Simulation summary

Q: What does r²SCAN give for Na<sub>3</sub>FeO<sub>4</sub> [P2/c]?
A: The mean spins with what they induce (Fe) is 2.97 μB.

Task: estimate the r2SCAN+U result for Mg3Mn4O7 [Immm].
Answer: mean Bader charge (Mg) 1.75 e, mean Bader charge (Mn) 1.47 e and mean Bader charge (O) -1.59 e

Q: What does r²SCAN give for NbVCo<sub>2</sub>Sn<sub>2</sub> [Pm]?
A: The calculated least direct gap is 0.97 eV and the calculated band gap with spin-orbit coupling is 0.88 eV.

Task: estimate the r²SCAN result for Mg<sub>4</sub>Cu<sub>2</sub>Zn<sub>3</sub> [C2/m].
Answer: colour CIELAB (L*) 88, colour CIELAB (a*) 0.00, colour CIELAB (b*) -2 and colour CIELAB (C*) 2

Task: estimate the r²SCAN result for Ti<sub>5</sub>Ni<sub>2</sub>Zn<sub>4</sub> [Pbam].
Answer: volume 14.5 Å³/atom

Q: What does r²SCAN give for Li2BiS3 [P-1]?
A: The electron density of states mass is 1.9 m_e, the effective density of conduction states at 300 K is 6.7e+19 per cm³, the distance to the next conduction band is 0.48 eV, the hole mass is 0.66 m_e, the hole density of states mass is 1.5 m_e and the effective density of valence states at 300 K is 4.5e+19 per cm³.

Task: estimate the r2SCAN+rVV10 result for Ba2YInSe5 [Cmc21].
Answer: mean Bader charge (Ba) 1.46 e, mean Bader charge (Y) 1.96 e, mean Bader charge (In) 1.10 e and mean Bader charge (Se) -1.19 e

Task: estimate the r²SCAN result for ZrCo5Ga7 [Imm2].
Answer: elastic constant (C11) 248 GPa, elastic constant (C12) 96.9 GPa, elastic constant (C13) 78.6 GPa, elastic constant (C22) 239 GPa, elastic constant (C23) 81.1 GPa and elastic constant (C33) 281 GPa